Q: What does r²SCAN+rVV10 give for K3La3SnS8 (R-3m)?
A: The splitting of the top two valence bands is 0.00 eV.

Q: What does r²SCAN give for Cs2RbTlF4 (P2/m)?
A: The splitting of the top two valence bands is 1.11 eV.